DFT results

Q: What does r2SCAN meta-GGA give for hexagonal MnOs<sub>3</sub>(10-10) surface [P6<sub>3</sub>/mmc, #194]?
A: The electron work function is 4.77 eV.

Q: What does r2SCAN meta-GGA give for the (100) surface of NdZnGa3 [I4mm]?
A: The electron work function is 4.03 eV.

Task: estimate the r²SCAN+rVV10 result for tetragonal AcIn<sub>2</sub>Ir<sub>2</sub>(101) surface [P4/nmm, #129].
Answer: electron work function 3.21 eV

Q: What does r2SCAN meta-GGA give for triclinic Fe<sub>4</sub>GaMn(001) surface [P-1, #2]?
A: The electron work function is 3.79 eV.

Task: estimate the r2SCAN meta-GGA result for monoclinic Hf<sub>2</sub>N<sub>3</sub>Ti<sub>2</sub>(001) surface [C2/m, #12].
Answer: electron work function 3.48 eV

Q: What does r²SCAN+rVV10 give for orthorhombic BNbTa(061) surface [Cmcm, #63]?
A: The electron work function is 4.73 eV.

Q: What does r2SCAN meta-GGA give for trigonal C<sub>2</sub>Ti<sub>3</sub>(10-12) surface [P-3m1, #164]?
A: The electron work function is 3.80 eV.

Task: estimate the r²SCAN+rVV10 result for the (041) surface of TaTe5 [Cmcm].
Answer: electron work function 4.39 eV

Task: estimate the r2SCAN meta-GGA result for cubic InMg<sub>3</sub>N(111) surface [Pm-3m, #221].
Answer: electron work function 4.13 eV

Task: estimate the r2SCAN meta-GGA result for monoclinic Ca<sub>2</sub>NaO<sub>6</sub>Os(001) surface [P2<sub>1</sub>, #4].
Answer: electron work function 3.26 eV

Task: estimate the r²SCAN+rVV10 result for the (30-31) surface of SrPd5 [P6/mmm].
Answer: electron work function 4.13 eV

Task: estimate the r2SCAN meta-GGA result for monoclinic FeNi<sub>6</sub>Zr<sub>2</sub>(130) surface [C2/m, #12].
Answer: electron work function 4.13 eV

Q: What does r2SCAN meta-GGA give for the (130) surface of Ba4LaO5 [I4/m]?
A: The electron work function is 2.68 eV.

Task: estimate the r2SCAN meta-GGA result for orthorhombic GePSc<sub>2</sub>(101) surface [Cmcm, #63].
Answer: electron work function 4.03 eV

Q: What does r2SCAN meta-GGA give for rhombohedral Co<sub>4</sub>Fe<sub>2</sub>GaSi(11-20) surface [R-3m, #166]?
A: The electron work function is 4.74 eV.

Q: What does r2SCAN meta-GGA give for the (110) surface of TiMoAs2 [Pmc21]?
A: The electron work function is 4.77 eV.

Q: What does r2SCAN meta-GGA give for orthorhombic C<sub>4</sub>NbTi<sub>3</sub>(201) surface [Cmmm, #65]?
A: The electron work function is 4.02 eV.

Task: estimate the r2SCAN meta-GGA result for the (01-15) surface of Ta3C2 [R-3m].
Answer: electron work function 4.01 eV

Task: estimate the r2SCAN meta-GGA result for hexagonal Al<sub>3</sub>LaPd<sub>2</sub>(20-21) surface [P6/mmm, #191].
Answer: electron work function 3.72 eV

Q: What does DFT (PBEsol) give for hexagonal Cd<sub>2</sub>Na(11-22) surface [P6/mmm, #191]?
A: The electron work function is 3.26 eV.

Q: What does r2SCAN meta-GGA give for monoclinic O<sub>6</sub>Sc<sub>5</sub>(10-1) surface [C2/m, #12]?
A: The electron work function is 1.80 eV.

Q: What does r2SCAN meta-GGA give for rhombohedral Ru<sub>4</sub>SiTi<sub>3</sub>(10-10) surface [R-3m, #166]?
A: The electron work function is 3.84 eV.

Q: What does r2SCAN meta-GGA give for hexagonal Mn<sub>2</sub>Nb(21-30) surface [P6<sub>3</sub>/mmc, #194]?
A: The electron work function is 3.97 eV.

Task: estimate the r2SCAN meta-GGA result for cubic BaPtSi(210) surface [P2<sub>1</sub>3, #198].
Answer: electron work function 3.03 eV

Q: What does r2SCAN meta-GGA give for the (111) surface of Th4B2C5 [C2/m]?
A: The electron work function is 2.71 eV.

Q: What does r²SCAN+rVV10 give for orthorhombic As<sub>2</sub>In<sub>2</sub>Rb<sub>3</sub>(013) surface [Immm, #71]?
A: The electron work function is 2.36 eV.

Q: What does r2SCAN meta-GGA give for tetragonal Gd<sub>2</sub>O<sub>5</sub>Te<sub>2</sub>Ti<sub>2</sub>(001) surface [I4/mmm, #139]?
A: The electron work function is 5.64 eV.

Task: estimate the r2SCAN meta-GGA result for rhombohedral Mo<sub>2</sub>Ti<sub>2</sub>V(10-14) surface [R-3m, #166].
Answer: electron work function 3.52 eV

Q: What does r2SCAN meta-GGA give for the (021) surface of MoNi3 [Pmmn] (no spin)?
A: The electron work function is 4.89 eV.

Q: What does r2SCAN meta-GGA give for the (100) surface of Ho3Pd3Ga8 [Immm]?
A: The electron work function is 4.18 eV.

Task: estimate the r2SCAN meta-GGA result for cubic AsAuSb(100) surface [P2<sub>1</sub>3, #198].
Answer: electron work function 4.75 eV

Q: What does DFT (PBEsol) give for tetragonal B<sub>2</sub>C<sub>2</sub>La(112) surface [P4/mbm, #127]?
A: The electron work function is 2.25 eV.